Calculated properties

At the PET-OMAD-S (machine-learned potential) level, half-Heusler PbPtZr (remark: without LO-TO splitting) shows a top optical phonon of 173 cm⁻¹.

At the HSE12s level, the Ru-Pt-Pd-Cu compound RuPtPdCu (F4̄3m) shows a net moment of 0.90 μB per atom.

At the PBEsol level, the W-Ir-Co compound WIr₃Co₂ (C2/m) shows a shortest distance from Ir to its first shell of neighbours of 2.600 Å and a longest distance from Ir to its first shell of neighbours of 2.759 Å.

At the SCAN level, Ga4SbAs3 (Cmc21) (remark: doubtful: it includes the strain energy of another functional's geometry) shows an energy relative to the P63mc order of 2.157 meV/atom.

At the r²SCAN level, the Ni-In compound Ni₂In₃ (P3̄m1) (ε_[0001] = +1.2%, uniaxial) shows a lattice constant a of 4.365 Å, a lattice constant c of 5.380 Å, a density of 8.640 g/cm³, a mean distance to the nearest neighbour of 2.644 Å, a shortest distance from In to its first shell of neighbours of 2.633 Å and a longest distance from In to its first shell of neighbours of 3.154 Å. In experiments on unstrained Ni2In3 (δ', D5_13, P-3m1), a = 4.39, c = 5.3 Å.

At the PBEsol level, the Mn-Fe-Al compound MnFe₂Al (P4/mmm) shows a density of 6.945 g/cm³, a mean distance to the nearest neighbour of 2.509 Å, a lattice constant a of 3.548 Å, a lattice constant c of 3.678 Å and a mean distance from the Al site to its 12 nearest neighbours of 2.540 Å.

According to vdW-DF2, Mg₂Y₂O₅ (magnesium yttrium oxide) (P6₃/mmc) has a computed smallest direct gap of 3.127 eV.

At the HSE06 level, the Ba-Pd-Ni compound BaPd₃Ni₂ (P6/mmm) shows a computed band gap of 0.00 eV.

At the AM05+SOC level, PdCoPt2 (P4/mmm) shows a density of states within about 0.2 eV of the Fermi level of 1.459 states/eV per atom, a largest spin moment on one atom of 1.899 μB and a largest orbital moment on one atom, in size of 0.118 μB.

According to r²SCAN, Ba2C2Br (C2/c) has a volume of 28.1 Å³ per atom.

According to HSE06, the Ni-Ag-In-Bi compound Ni₂Ag₂In₅Bi (P3m1) has a computed band gap of 0.00 eV.

At the EV93 level, InGa₃Al₄N₈ (indium gallium aluminum nitride) (P3m1) (ε_[0001] = +0.75%, uniaxial) shows a mean electron mass of 0.33 electron masses.